Simulation summary

According to r2SCAN+D3(BJ), the neutral point defect Hf_Zr in Hf2ZrS3Se3 in P3m1 (36-atom supercell, referenced to the pure elements) has a formation enthalpy of 0.0 eV.